B₂NP (P6̄m2, hexagonal)
functional: rev-vdW-DF2
V/N: 12 A^3/atom

Co₂Ni₃Cu₃ (P4mm, tetragonal)
functional: SCAN
mean density of states in a window of roughly ±0.2 eV centred on EF: 0.691 states/eV per atom
near-EF spin polarization: -59.28 %
largest local spin magnetic moment μ_spin: 1.868 μB